First-principles data

We ran PBEsol on an ordered In0.5Ga0.5Te(11-20) slab in R-3m, no. 166 (thickness t = 8.4 Å) and found that its density of states within about 0.2 eV of the Fermi level is 0.387 states/eV per atom.
We ran LDA (VWN) on the (1 1 0) surface plane of CoNi intermetallic in P4/mmm, no. 123 (thickness t = 3.5 Å) and found that its density of states within about 0.2 eV of the Fermi level is 1.690 states/eV per atom, its spin polarisation near the Fermi level is -73.63 % and its largest spin moment on one atom is 1.789 μB.
We ran PBEsol on the (11-20) surface of Sn2Si3C2Ge3 in R3m (7.5 Å film) and found that its density of states within about 0.2 eV of the Fermi level is 0.317 states/eV per atom.
When the (0001) surface of hcp Cu in P63/mmc (4.1 Å film) is calculated with MS2, the density of states within about 0.2 eV of the Fermi level is 0.347 states/eV per atom.